First-principles data

Ga<sub>2</sub>Al<sub>3</sub>NP<sub>4</sub> in Cm, monoclinic by DFT-PBEsol -> lattice parameter a 12.31 Å, unit cell dimension b 3.705 Å, lattice parameter c 9.105 Å
PdSeS in Pca2<sub>1</sub>, orthorhombic, P<sub>S</sub>, 1 in 8 by DFT-PBEsol -> lattice parameter a 6.884 Å, unit cell dimension b 5.760 Å, lattice parameter c 5.700 Å, average distance from the dopant site to its 3 nearest neighbors 2.332 Å, relative change in volume per atom -6.581 %